Calculations on the band of the rock of NH2 bonded to Si (the higher in wavenumber of 2 such; 2 modes per cell) at the reacting site after the step N-H* + HfCl4 → N-HfCl3* + HCl on β-Si3N4(10-10) surface terminated with 4.5 NH2 and 4.5 NH per nm² (1.3 nm² surface cell) with DFT-PBEsol (remark: not checked against measurements; the product may have lower forms) yield an IR intensity per cell from the dynamic dipole normal to the surface of 0.8 km/mol.
Calculations on the band of the wag of AsH2 bonded to Si (one mode per cell) at the reacting site after the step AsH3(g) → AsH2* + H* (at an adatom and the nearest rest atom (bare Si and bare Si)) on bare Si(111)-2×2 with adatoms (1.5 nm² surface cell) with rev-vdW-DF2 (remark: not checked against measurements; the product may have lower forms) yield an IR intensity per cell from the dynamic dipole normal to the surface of 9.5 km/mol.
With DFT-PBEsol, we obtain for the band of the bend of OH bonded to two Hf (the highest in wavenumber of 4 such; one mode per cell) at the reacting site after the step O-H* + MoO2Cl2 → O-MoO2Cl* + HCl on hydroxylated monoclinic HfO2(001) (bridging OH density 7.6 nm⁻²) (1.1 nm² surface cell) (remark: not checked against measurements; the product may have lower forms) an IR intensity per cell from the dynamic dipole normal to the surface of 0.1 km/mol.
Calculations on the band of the Si-O stretch of O bonded to Ge and Si (mixed with the Ge-O stretch of O bonded to Ge and Si; one mode per cell) at the reacting site after the step Ge-O-H* + HfCl4 → Ge-O-HfCl3* + HCl (earlier: GeCl4 binds at O-H and loses Cl as HCl, then H2O replaces the grafted group's Cl with OH, releasing HCl (three times)) on hydroxylated (101) face of α-cristobalite SiO2 with 4.9 OH nm⁻² present as single silanols (1.6 nm² surface cell) with r²SCAN+rVV10 (remark: not checked against measurements; the product may have lower forms) yield an IR intensity per cell from the dynamic dipole normal to the surface of 240 km/mol.